{"compound": "GaAsO4(1 1 0) surface", "space_group": "#20", "method": "r2SCAN", "γ_surf [J m-2]": 0.81}
{"compound": "Ti2IrGa3(20-21) surface", "space_group": "#194", "method": "r2SCAN", "γ_surf [J m-2]": 1.43}
{"compound": "InGaGeS(1 2 1) surface", "space_group": "#24", "method": "r2SCAN", "γ_surf [J m-2]": 0.57}
{"compound": "Lu2Ni2Al(0 1 1) surface", "space_group": "#71", "system": "spin polarization neglected", "method": "r2SCAN+rVV10", "γ_surf [J m-2]": 1.77}
{"compound": "Zr3Mn2Ni4", "space_group": "P-1", "system": "(1-11) surface", "method": "r2SCAN", "γ_surf [J m-2]": 1.95}
{"compound": "ScGa15Al16As32(1 1 0) surface", "space_group": "#121", "method": "r2SCAN", "γ_surf [J m-2]": 0.78}
{"compound": "Y8Sc7SbO24(0 2 -3) surface", "space_group": "#2", "method": "r2SCAN", "γ_surf [J m-2]": 1.15}
{"compound": "Pb4Sn11WTe16(0 1 0) surface", "space_group": "#139", "method": "r2SCAN+rVV10", "γ_surf [J m-2]": 0.35}
{"compound": "TlInS2-III(0001) surface", "method": "r2SCAN+rVV10", "remark": "may be polar", "γ_surf [J m-2]": 0.78}
{"compound": "Ta5Au(1 3 1) surface", "space_group": "#65", "method": "r2SCAN", "γ_surf [J m-2]": 2.46}
{"compound": "Pd4Cu3Sb(1 1 1) surface", "space_group": "#123", "method": "r2SCAN+rVV10", "γ_surf [J m-2]": 1.72}
{"compound": "Nb6RhAu", "space_group": "Pm-3", "system": "(100) surface", "method": "r2SCAN", "γ_surf [J m-2]": 2.47}
{"compound": "Bi7O5F11(3 1 0) surface", "space_group": "#5", "method": "r2SCAN", "γ_surf [J m-2]": 0.46}
{"compound": "Ni2In-type Zr2Al(21-30) surface", "method": "r2SCAN+rVV10", "γ_surf [J m-2]": 2.09}
{"compound": "Ag2SnSe3(1 0 0) surface", "space_group": "#36", "method": "r2SCAN", "γ_surf [J m-2]": 0.16}
{"compound": "ScAl2B6(0001) surface", "space_group": "#191", "method": "r2SCAN", "γ_surf [J m-2]": 1.68}
{"compound": "Lu2IrIn(0 0 1) surface", "space_group": "#123", "method": "r2SCAN", "γ_surf [J m-2]": 1.23}
{"compound": "Ca2Ga2O5(0 1 0) surface", "space_group": "#46", "method": "r2SCAN", "γ_surf [J m-2]": 1.26}
{"compound": "CaHfO3(01-15) surface", "space_group": "#161", "method": "r2SCAN", "γ_surf [J m-2]": 1.65}
{"compound": "CdZn3Te4", "space_group": "I-42m", "system": "(103) surface", "method": "r2SCAN+rVV10", "γ_surf [J m-2]": 0.57}
{"compound": "SbS", "space_group": "P21/c", "system": "(010) surface", "method": "r2SCAN+rVV10", "γ_surf [J m-2]": 0.17}
{"compound": "FeSn16(BF4)7F28(1 0 0) surface", "space_group": "#8", "method": "r2SCAN+rVV10", "γ_surf [J m-2]": 0.19}
{"compound": "Ba3InO(1 0 0) surface", "space_group": "#221", "method": "r2SCAN", "γ_surf [J m-2]": 0.47}
{"compound": "AgZnPO4(1 0 -2) surface", "space_group": "#14", "method": "r2SCAN", "γ_surf [J m-2]": 0.51}
{"compound": "Y16Zn7SnS32(1 0 0) surface", "space_group": "#215", "method": "r2SCAN", "γ_surf [J m-2]": 0.54}
{"compound": "ordered Mg0.8Cd0.2Te(3 1 0) surface", "space_group": "#82", "method": "r2SCAN+rVV10", "γ_surf [J m-2]": 0.53}
{"compound": "AgAuO2(1 1 0) surface", "space_group": "#14", "method": "r2SCAN", "γ_surf [J m-2]": 1.03}
{"compound": "Sr2IrTaO6", "space_group": "C2/m", "system": "(31-1) surface", "method": "r2SCAN", "γ_surf [J m-2]": 1.57}
{"compound": "Mg2TaN3(1 3 1) surface", "space_group": "#12", "method": "r2SCAN", "γ_surf [J m-2]": 1.27}
{"compound": "W11Al4(1 1 1) surface", "space_group": "#136", "method": "r2SCAN", "γ_surf [J m-2]": 3.09}
{"compound": "HoAg16In15Se16S16(2 0 1) surface", "space_group": "#5", "method": "r2SCAN", "γ_surf [J m-2]": 0.40}
{"compound": "Th4C3(0001) surface", "space_group": "#166", "method": "r2SCAN+D4", "γ_surf [J m-2]": 0.83}